* In2SeS (space group P3m1), sheet, 1 layer: r2SCAN+D3(BJ) (remark: doubtful) electron affinity χ 4.37 eV
* cubic NZr, (001) slab, 20.5 Å thick film: optB86b-vdW (remark: doubtful: it includes the strain energy of another functional's geometry) surface energy γ 1.79 J/m2
* GeSi3 (space group P3m1), (11-20) surface, 7.7 Å film, hydrogen-capped: DFT (PBE) IP 4.76 eV
* mercury cadmium selenide (HgCdSe2), (11-20)-oriented film, thickness: approx. 9 Å: HSE03 electron affinity χ 4.47 eV
* In5P2As3 (space group R3m), (11-20) surface, 4.3 Å film: rev-vdW-DF2 electron affinity χ 3.77 eV
* SnWS2TeSe (space group P3m1): r2SCAN meta-GGA density of states N(E) averaged over approximately EF ± 0.4 eV 0.181 states/eV per atom
* rocksalt LaSe, point defect N_{i}^{0}, 32-atom host supercell: rev-vdW-DF2 density of states N(E) averaged over approximately EF ± 0.4 eV 0.439 states/eV per atom
* niobium arsenide (NbAs) (space group I4_1md), (110) slab, 3.6 Å thick film: DFT (PBEsol) mean NN distance 2.545 Å, film thickness (nucleus to nucleus) 3.014 Å, minimum distance between any two atoms 2.528 Å